Simulation summary

missing O atom with N added, near the boundary of amorphous Al₂O₃ on amorphous InGaZnO₄, 6.4 Å into the amorphous InGaZnO4 from interface 1 by hybrid DFT (HSE06) (remark: one site in one model; the passivant doesn't stay bonded at the defect; includes a wider rearrangement of the stack; an unsure charge correction; its depth differs with its charge; this method missed its lab check) => transition level above valence band of amorphous InGaZnO4 (+5/+3) 1.33 eV
an O vacancy with added NH near the interface of amorphous SiO2 on amorphous InGaZnO4, 0.7 Å into the amorphous InGaZnO4 from interface 2 by DFT (r2SCAN) (remark: one site in one model; the glass itself may hold the carrier; the same calculation in HSE06 missed its lab check) => transition level above valence band of amorphous InGaZnO4 (+2/0) 0.56 eV